{"compound": "cubic Ag", "space_group": "Fm-3m", "system": "+2% uniaxial strain along [001], other dimensions held", "method": "EAM (force field)", "strain-induced change in total energy [meV/atom]": 2.684, "longitudinal stress in uniaxial tension (+) or compression (−) [GPa]": 2.461}
{"compound": "trigonal Al3P2As", "space_group": "P3m1", "system": "+2.25% biaxial strain in the (10-10) plane", "method": "GFN1-xTB (tight binding)", "strain-induced change in total energy [meV/atom]": 8.363, "mean in-plane stress (negative in compression) [GPa]": 2.668}
{"compound": "Cd5ZnS6", "space_group": "P3m1", "system": "-0.5% biaxial strain in the (0001) plane", "method": "GGA-PBE", "strain-induced change in total energy [meV/atom]": 0.307, "mean in-plane stress (negative in compression) [GPa]": -0.465}
{"compound": "trigonal Na2PdC2", "space_group": "P-3m1", "system": "+1% biaxial strain in the (0001) plane", "method": "GGA-PBE", "strain-induced change in total energy [meV/atom]": 0.219, "mean in-plane stress (negative in compression) [GPa]": 0.618}
{"compound": "monoclinic HfPtSe4", "space_group": "C2/m", "system": "+2% biaxial strain in the (100) plane", "method": "rev-vdW-DF2", "strain-induced change in total energy [meV/atom]": 5.730, "mean in-plane stress (negative in compression) [GPa]": 1.969}
{"compound": "tetragonal Cd2HgS3", "space_group": "I-4m2", "system": "+2% biaxial strain in the (001) plane", "method": "PET-OMat-S+D3(BJ) (machine-learned potential)", "strain-induced change in total energy [meV/atom]": 2.526, "mean in-plane stress (negative in compression) [GPa]": 0.766}
{"compound": "WMoS2Te2", "space_group": "P-6m2", "system": "+2.25% shear strain between [11-20] and [0001]", "method": "MACE-MPA-0+D3(BJ) (machine-learned potential)", "strain-induced change in total energy [meV/atom]": 0.426, "shear stress τ [GPa]": 0.277}
{"compound": "rhombohedral PtNi2Cu4", "space_group": "R3m", "system": "-1% uniaxial strain along [0001]", "method": "PET-OMat-S (machine-learned potential)", "strain-induced change in total energy [meV/atom]": 0.926, "longitudinal stress in uniaxial tension (+) or compression (−) [GPa]": -2.396}
{"compound": "monoclinic GeSi2", "space_group": "C2/m", "system": "-3% uniaxial strain along [100]", "method": "SevenNet-l3i5 (machine-learned potential)", "strain-induced change in total energy [meV/atom]": 6.425, "longitudinal stress in uniaxial tension (+) or compression (−) [GPa]": -3.141}
{"compound": "Si2C3", "space_group": "I-4m2", "system": "+1.8% shear strain between [110] and [001]", "method": "GGA-PBE", "strain-induced change in total energy [meV/atom]": 2.238, "shear stress τ [GPa]": 4.167}
{"compound": "tetragonal Ba2TiSnO6", "space_group": "P4/mmm", "system": "+3% uniaxial strain along [001], other dimensions held", "method": "rigid-ion Morse (force field)", "strain-induced change in total energy [meV/atom]": 8.361, "longitudinal stress in uniaxial tension (+) or compression (−) [GPa]": 6.329}
{"compound": "pyrite-type RuS2", "system": "+1.5% biaxial strain in the (001) plane, other dimensions held", "method": "GGA-PBEsol", "strain-induced change in total energy [meV/atom]": 10.03, "mean in-plane stress (negative in compression) [GPa]": 7.180}